DFT results

At the r2SCAN on r2SCAN+rVV10 geometries level, a free-standing (112) film of 6 cation layers cut from anatase (I41/amd) TiO2 (with 1 × (O added as a peroxide) on each face per 29 Å² cell) (remark: not checked against measurements; these methods wrongly put other TiO2 phases below rutile) shows an excess energy over bulk rutile (space group P42/mnm) and isolated O$_{2}$ at 0 K of 324.5 meV per cation and an energy of the parent bulk crystal relative to bulk rutile (P42/mnm) of -42.5 meV per cation.